Calculated properties

Within HSE, Mg2AgGaSeS3 (Cm, #8) is found to have a formation enthalpy of -1.1 eV atom⁻¹.

Within MACE-MPA-0 (machine-learned potential), TaMn2Co3 (Cmmm, #65) is found to have a formation enthalpy of -0.1 eV atom⁻¹.

W2Co2NiRh (C2, #5) was studied in RPA@PBEsol (remark: doubtful: it includes the strain energy of another functional's geometry), where its formation enthalpy equals 0.0 eV atom⁻¹.

InGa3PSb3 (P1) was studied in SCAN+rVV10 (remark: doubtful: it includes the strain energy of another functional's geometry), where its formation enthalpy equals -0.1 eV atom⁻¹.

Within r2SCAN+rVV10, PtNiSi (P4/nmm, #129) is found to have a formation enthalpy of -0.7 eV atom⁻¹.

Within r²SCAN, RuCo3NiAg3 (P1, #1) (remark: doubtful) is found to have a formation enthalpy of 0.3 eV atom⁻¹.

PdPtF8 (Imm2, #44) was studied in SevenNet-0 (machine-learned potential), where its formation enthalpy equals -1.1 eV atom⁻¹.

Mg3BeC2 (Pn-3m) was studied in HSE, where its formation enthalpy equals 0.3 eV atom⁻¹.

Gd2YZn6Al6 (Fmmm) was studied in MACE-MPA-0 (machine-learned potential), where its formation enthalpy equals -0.4 eV atom⁻¹.

Within r2SCAN+D3(BJ)-ATM+SOC, ZnCdHgS3 (Cc, #9) is found to have a formation enthalpy of -0.7 eV atom⁻¹.

Within r2SCAN+rVV10, SbVS4 (C2/m, #12) (remark: doubtful: it includes the strain energy of another functional's geometry) is found to have a formation enthalpy of -0.7 eV atom⁻¹.

ordered In0.2Ga0.8As (I-4m2, #119) was studied in SevenNet-l3i5 (machine-learned potential), where its formation enthalpy equals -0.3 eV atom⁻¹.

Pb3Se2S (Cmcm, #63) was studied in WC (remark: doubtful: it includes the strain energy of another functional's geometry), where its formation enthalpy equals -0.5 eV atom⁻¹.

Within MACE-MPA-0 (machine-learned potential), perovskite LuGaO3 (Pnma) is found to have a formation enthalpy of -2.9 eV atom⁻¹.

Within optB88-vdW, NaMg2AlSeS3 (Cm, #8) is found to have a formation enthalpy of -1.6 eV atom⁻¹.

Within r2SCAN+D3(BJ), HfSnGe2O8 (Imm2) is found to have a formation enthalpy of -2.3 eV atom⁻¹.

VTe3 (P2_1/m, #11) was studied in SevenNet-l3i5 (machine-learned potential) (remark: doubtful: it includes the strain energy of another functional's geometry), where its formation enthalpy equals -0.2 eV atom⁻¹.

Within GGA-PBEsol, Ga4Si2SeS (I-4) is found to have a formation enthalpy of -0.2 eV atom⁻¹.

Within r²SCAN, NaIn2BiI6 (R3) is found to have a formation enthalpy of -0.8 eV atom⁻¹.

Within MACE-MPA-0 (machine-learned potential), CsKAcBiTe4 (P2/m, #10) is found to have a formation enthalpy of -1.1 eV atom⁻¹.

Ca3Ag6Sn5Si (Fmm2, #42) was studied in PET-MAD-S 1.6 (machine-learned potential), where its formation enthalpy equals -0.3 eV atom⁻¹.

Within HSE, Zr6CO2 (P-31m, #162) (remark: doubtful: it includes the strain energy of another functional's geometry) is found to have a formation enthalpy of -1.5 eV atom⁻¹.

Within LDA, LaTa2Fe3 (P4/mmm, #123) (remark: doubtful: it includes the strain energy of another functional's geometry) is found to have a formation enthalpy of -0.1 eV atom⁻¹.

Within GGA-PBEsol, ordered Sc0.5Ga0.25Al0.25N (C2/m, #12) is found to have a formation enthalpy of -1.4 eV atom⁻¹.

Tl2ZnSnSe4 (I-42m, #121) was studied in r²SCAN, where its formation enthalpy equals -0.6 eV atom⁻¹.

Within SevenNet-0 (machine-learned potential), MoPt2Si2Ge (Pmc2_1, #26) is found to have a formation enthalpy of -0.6 eV atom⁻¹.

Pd2Pt6Si (Immm, #71) was studied in GGA-PBEsol, where its formation enthalpy equals -0.2 eV atom⁻¹.

Within r²SCAN, K2Au2ZrTe4 (C222, #21) is found to have a formation enthalpy of -0.9 eV atom⁻¹.

Within HSE, Zr4ZnGa (P4/mcc, #124) (remark: doubtful: it includes the strain energy of another functional's geometry) is found to have a formation enthalpy of -0.3 eV atom⁻¹.

Within r²SCAN, Ti3Ir2NiGaSi2 (Amm2, #38) is found to have a formation enthalpy of -0.8 eV atom⁻¹.

ordered CoGa0.2Al0.8 (P4/mmm, #123) was studied in HSE (remark: doubtful: it includes the strain energy of another functional's geometry), where its formation enthalpy equals -0.4 eV atom⁻¹.

Within SOGGA, In7N2P3As2 (Cm, #8) (remark: doubtful: it includes the strain energy of another functional's geometry) is found to have a formation enthalpy of 0.0 eV atom⁻¹.